polar Pca2₁ phase of ZrO2 with 12.5 cat.% Ce, (111) epitaxial film, +2% biaxial strain, alloy modeled by one Zr28Ce4O64 SQS; PBEsol (remark: not checked against measurements); lattice parameter a 5.332 Å; lattice parameter b 5.145 Å; lattice parameter c 5.162 Å
zinc blende AlN doped with 50% Y on the cation sites, σ = 0, single SQS configuration, Al24Y24N48; PBEsol (remark: not checked against measurements); lattice parameter a 4.789 Å